Crystal; Space group; Theory; Remark; Theoretical bandgap [eV]
ordered Mg₀.₅Zn₀.₅WN₂; Imm2, no. 44; evGW0@r2SCAN; -; 1.11
BaMgAu₂Zn; C2, no. 5; DFT-r2SCAN; -; 0.00
NaAcPb₂S₄; I-4m2, no. 119; DFT-HSE06; -; 1.65
Li₃Ce₂C₄O₁₂F; P6₃/mmc, no. 194; HISS; doubtful; 5.54